First-principles data

terbium aluminum antimonide Tb₆Al₃Sb [Pmc2₁]; r2SCAN (remark: 4f moments left out); net spin moment 0.0 Bohr magnetons per atom
barium copper aluminum arsenide BaCuAlAs₂ [I4̄m2]; r2SCAN; net spin moment 0.0 Bohr magnetons per atom
iron copper carbide FeCuC [P1̄]; r2SCAN (remark: the magnetic order is undecided); net spin moment 0.9 Bohr magnetons per atom
copper cobalt fluoride CuCoF₃ [P1̄]; r²SCAN+U; net spin moment 0.0 Bohr magnetons per atom
BiMnO3 [P21/c]; r²SCAN+U; net spin moment 0.8 Bohr magnetons per atom; vs observed: BiMnO3 (monoclinic perovskite, C2/c): saturation moment per atom 0.72 μB
potassium copper oxide KCuO₂ [Fd3̄m]; r²SCAN+U; net spin moment 0.5 Bohr magnetons per atom
Li-Ag-Bi compound Li₂₆AgBi₉ [P6̄2m]; r²SCAN+rVV10; net spin moment 0.0 Bohr magnetons per atom
nickel phosphide Ni₃P [P4₂/n]; r²SCAN+rVV10; net spin moment 0.0 Bohr magnetons per atom
TlCu2Se2 [P-3m1]; r²SCAN+rVV10; net spin moment 0.0 Bohr magnetons per atom
BeMo2O4 [Fd-3m]; r²SCAN+U; net spin moment 0.9 Bohr magnetons per atom
K2Mg3Pb2 [Ibam]; r²SCANh; net spin moment 0.0 Bohr magnetons per atom
zirconium molybdenum oxide ZrMoO₅ [Pnma]; r²SCAN+rVV10; net spin moment 0.0 Bohr magnetons per atom
samarium scandium ruthenium silicide SmScRu₂Si₂ [P4/nmm]; r2SCAN (remark: 4f moments left out); net spin moment 0.0 Bohr magnetons per atom
manganese platinum antimonide Mn₃PtSb₂ [P4̄m2]; r2SCAN; net spin moment 0.8 Bohr magnetons per atom
MgB₃N₃Se [P1̄]; r2SCAN; net spin moment 0.0 Bohr magnetons per atom
iridium oxide IrO₂ [P4₂/mnm]; r2SCAN; net spin moment 0.0 Bohr magnetons per atom
cobalt gallium fluoride Co₂GaF₇ [P2₁/c]; r²SCAN+U; net spin moment 0.0 Bohr magnetons per atom
ZnTi₂GeS₆ [Pna2₁]; r²SCAN+rVV10; net spin moment 0.0 Bohr magnetons per atom
copper nickel selenide CuNi₄Se₅ [Cmcm]; r²SCAN+rVV10; net spin moment 0.0 Bohr magnetons per atom
vanadium ruthenium silicide VRu₈Si₇ [Pm3̄m]; r2SCAN; net spin moment 0.0 Bohr magnetons per atom
MnAlO₂(BO₃) [P2₁/c]; r²SCAN+U; net spin moment 0.4 Bohr magnetons per atom
manganese cobalt germanide Mn₃Co₂Ge₅ [P2₁/m]; r2SCAN; net spin moment 1.2 Bohr magnetons per atom
Pt3B2 [R-3c]; r2SCAN; net spin moment 0.0 Bohr magnetons per atom
Zr-W-Mn compound Zr₂W₂Mn₃ [P6/mmm]; r2SCAN; net spin moment 0.0 Bohr magnetons per atom
iridium tungsten oxide Ir₂WO₆ [P4₂/mnm]; B3LYP; net spin moment 0.0 Bohr magnetons per atom
La₂Zn₂BN₃ [Pmma]; r2SCAN; net spin moment 0.0 Bohr magnetons per atom
YZrAsS5 [Pna21]; r²SCAN+rVV10; net spin moment 0.0 Bohr magnetons per atom
BaSrCa2Si2 [Pmn21]; SCAN; net spin moment 0.0 Bohr magnetons per atom
silver iridium oxide Ag₂Ir₂O₅ [C2/m]; r2SCAN; net spin moment 0.0 Bohr magnetons per atom
indium arsenide InAs [P4₂/mnm]; r²SCAN+rVV10; net spin moment 0.0 Bohr magnetons per atom
iridium zinc antimonide IrZn₂Sb [P4₂nm]; r²SCAN+rVV10; net spin moment 0.0 Bohr magnetons per atom
In4WO5 [P2/c]; r2SCAN (remark: the magnetic order is undecided); net spin moment 0.0 Bohr magnetons per atom